Within r²SCAN+rVV10, Bi2CdMnO6 [R3, No. 146] is found to have a G of 55 GPa and an elastic modulus (E) of 144 GPa.
Within r2SCAN, Li3Lu3SnGe2 [P-62m] is found to have a G of 54.4 GPa and an elastic modulus (E) of 128 GPa.
Within r2SCAN, AuCdGa [P-62m, No. 189] is found to have a G of 13 GPa and an elastic modulus (E) of 38 GPa.
LuOs2Be3 [P6/mmm, No. 191] was studied in r2SCAN, where its G equals 61 GPa and its elastic modulus (E) equals 164 GPa.
Within r2SCAN, GdRe2Si2 [I4/mmm] is found to have a G of 42.1 GPa and an elastic modulus (E) of 117 GPa.
Within r²SCAN+rVV10, CsAlGe3O8 [P-1, No. 2] is found to have a G of 46 GPa and an elastic modulus (E) of 118 GPa.
Within r2SCAN, EuNbVB6 [P6mm, No. 183] is found to have a G of 208.5 GPa and an elastic modulus (E) of 476 GPa.
Within r2SCAN, Au3Cd [I4/mmm, No. 139] is found to have a G of 25 GPa and an elastic modulus (E) of 69 GPa.
distrontium germanide [Fm-3m, No. 225] was studied in r²SCAN+rVV10, where its G equals 20 GPa and its elastic modulus (E) equals 49 GPa.
spinel-type beryllium phosphorus nitride was studied in PBE, where its G equals 249 GPa and its elastic modulus (E) equals 569 GPa.
Pr2Co3Si5 [Ibam, No. 72] was studied in PBE, where its G equals 60.9 GPa and its elastic modulus (E) equals 159 GPa.
Mg2NiCu3 [R-3m, No. 166] was studied in r2SCAN, where its G equals 51 GPa and its elastic modulus (E) equals 133 GPa.
Within PBE, NiBe5 [F-43m, No. 216] is found to have a G of 152 GPa and an elastic modulus (E) of 337 GPa.
SmMnB2 [Pnma, No. 62] (spin-restricted) was studied in r2SCAN, where its G equals 109 GPa and its elastic modulus (E) equals 270 GPa.
Within PBE, Be2PN3 [Cmc21, No. 36] is found to have a G of 180 GPa and an elastic modulus (E) of 423 GPa.
ScAuSi [P-6m2, No. 187] was studied in r2SCAN, where its G equals 74 GPa and its elastic modulus (E) equals 185 GPa.